First-principles data

LiBaBiI6 (P312, trigonal)
functional: SevenNet-l3i5 (machine-learned potential)
arithmetic mean of the Voigt and Reuss shear moduli: 4.90 GPa
Young's modulus (Voigt–Reuss–Hill average): 13.04 GPa
C11: 21.80 GPa
C12: 11.10 GPa
C13: 9.63 GPa
C33: 14.74 GPa

BaLaPSe (R3m, rhombohedral)
functional: DFT (PBEsol)
arithmetic mean of the Voigt and Reuss shear moduli: 31.83 GPa
Young's modulus (Voigt–Reuss–Hill average): 80.12 GPa
C11: 95.93 GPa
C12: 30.12 GPa
C13: 39.27 GPa
C33: 88.73 GPa

ordered NbMo0.5W2.5 (Immm, orthorhombic)
functional: MACE-MPA-0 (machine-learned potential)
arithmetic mean of the Voigt and Reuss shear moduli: 122.0 GPa
Young's modulus (Voigt–Reuss–Hill average): 324.9 GPa
maximum zone-centre phonon frequency ω_max of the modelled cell: 248.9 cm^-1
mixing enthalpy with respect to Immm NbMo3 and Immm NbW3: 6.460 meV/atom
Poisson's ratio νH in the Hill approximation: 0.331
polycrystalline longitudinal elastic wave velocity vl: 5.649 km/s

Y2Ga6As3N5 (Amm2, orthorhombic)
functional: PET-MAD-S 1.6 (machine-learned potential)
arithmetic mean of the Voigt and Reuss shear moduli: 56.46 GPa
Young's modulus (Voigt–Reuss–Hill average): 145.3 GPa
maximum zone-centre phonon frequency ω_max of the modelled cell: 656.0 cm^-1
Poisson's ratio νH in the Hill approximation: 0.287
polycrystalline longitudinal elastic wave velocity vl: 5.772 km/s
polycrystalline shear wave velocity: 3.156 km/s

Pb4Sn2Mg2Te7S (P1)
functional: PET-OMAD-S (machine-learned potential)
arithmetic mean of the Voigt and Reuss shear moduli: 18.71 GPa
Young's modulus (Voigt–Reuss–Hill average): 48.39 GPa
maximum zone-centre phonon frequency ω_max of the modelled cell: 226.7 cm^-1
mixing enthalpy with respect to C2/m Pb2SnMgTe4 and C2/m Pb2SnMgS4: 9.249 meV/atom
Poisson's ratio νH in the Hill approximation: 0.293
polycrystalline longitudinal elastic wave velocity vl: 3.009 km/s

ordered MgHf0.5Zr1.5In (Fmmm, orthorhombic)
functional: PET-OMat-S (machine-learned potential)
arithmetic mean of the Voigt and Reuss shear moduli: 39.13 GPa
Young's modulus (Voigt–Reuss–Hill average): 101.2 GPa
maximum zone-centre phonon frequency ω_max of the modelled cell: 280.3 cm^-1
mixing enthalpy with respect to P4/mmm MgZr2In and P4/mmm MgHf2In: -1.428 meV/atom
Poisson's ratio νH in the Hill approximation: 0.293
polycrystalline longitudinal elastic wave velocity vl: 4.383 km/s

Zr2TiCu (P4/mmm)
functional: PET-MAD-S 1.6 (machine-learned potential)
arithmetic mean of the Voigt and Reuss shear moduli: 31.22 GPa
Young's modulus (Voigt–Reuss–Hill average): 84.85 GPa
C11: 137.7 GPa
C12: 77.01 GPa
C13: 92.95 GPa
C33: 105.8 GPa

MnFe2Ni9 (Cmmm, orthorhombic)
functional: SevenNet-l3i5 (machine-learned potential)
arithmetic mean of the Voigt and Reuss shear moduli: 79.61 GPa
Young's modulus (Voigt–Reuss–Hill average): 207.8 GPa
Poisson's ratio νH in the Hill approximation: 0.305

Ca4BiTe2I (I4/mmm, tetragonal)
functional: PET-MAD-S 1.6 (machine-learned potential)
arithmetic mean of the Voigt and Reuss shear moduli: 22.83 GPa
Young's modulus (Voigt–Reuss–Hill average): 56.44 GPa
C11: 84.80 GPa
C12: 15.08 GPa
C13: 14.18 GPa
C33: 66.29 GPa

tetragonal AgGaS2
functional: DFT (PBEsol)
arithmetic mean of the Voigt and Reuss shear moduli: 21.90 GPa
Young's modulus (Voigt–Reuss–Hill average): 59.69 GPa
C11: 94.23 GPa
C12: 65.17 GPa
C13: 62.70 GPa
C33: 85.57 GPa
experiment: shear modulus 19 GPa, Young's modulus 52 GPa, C11 87.9 GPa (chalcopyrite, Brillouin scattering), C12 58.4 GPa (tetragonal, single crystal, 298 K), C13 59.2 GPa (tetragonal, single crystal, 298 K), C33 75.8 GPa (chalcopyrite, Brillouin scattering)

Ru4FeAl5 (P4/mmm, tetragonal)
functional: MACE-MPA-0 (machine-learned potential)
arithmetic mean of the Voigt and Reuss shear moduli: 108.8 GPa
Young's modulus (Voigt–Reuss–Hill average): 264.6 GPa
C11: 282.5 GPa
C12: 80.67 GPa
C13: 92.95 GPa
C33: 304.4 GPa

Ca2RuAlO6 (Fm-3m, cubic)
functional: DFT (PBEsol)
remark: not the ground state; doubtful
arithmetic mean of the Voigt and Reuss shear moduli: 100.8 GPa
Young's modulus (Voigt–Reuss–Hill average): 255.1 GPa
C11: 329.6 GPa
C12: 107.4 GPa
C44: 94.45 GPa
maximum zone-centre phonon frequency ω_max of the modelled cell: 866.1 cm^-1

Hf2Ir2CoNiAlGa (I212121, orthorhombic)
functional: MACE-MPA-0 (machine-learned potential)
remark: doubtful: it relaxed to a cell whose proportions differ from the given one's by over 8%
arithmetic mean of the Voigt and Reuss shear moduli: 39.18 GPa
Young's modulus (Voigt–Reuss–Hill average): 110.3 GPa
maximum zone-centre phonon frequency ω_max of the modelled cell: 305.6 cm^-1
Poisson's ratio νH in the Hill approximation: 0.407
polycrystalline longitudinal elastic wave velocity vl: 4.358 km/s
polycrystalline shear wave velocity: 1.723 km/s

ordered ZrSiTe0.5Se0.5 (P4mm, tetragonal)
functional: DFT (PBEsol)
arithmetic mean of the Voigt and Reuss shear moduli: 67.79 GPa
Young's modulus (Voigt–Reuss–Hill average): 163.0 GPa
C11: 221.7 GPa
C12: 56.94 GPa
C13: 62.20 GPa
C33: 90.28 GPa

Y2LuScO6 (P-6m2, hexagonal)
functional: MACE-MPA-0 (machine-learned potential)
arithmetic mean of the Voigt and Reuss shear moduli: 64.96 GPa
Young's modulus (Voigt–Reuss–Hill average): 169.8 GPa
C11: 242.2 GPa
C12: 127.1 GPa
C13: 95.73 GPa
C33: 210.6 GPa

Ba2SeH2 (I4/mmm, tetragonal)
functional: hybrid DFT (HSE06)
arithmetic mean of the Voigt and Reuss shear moduli: 17.38 GPa
Young's modulus (Voigt–Reuss–Hill average): 44.88 GPa
C11: 79.85 GPa
C12: 11.22 GPa
C13: 19.19 GPa
C33: 63.46 GPa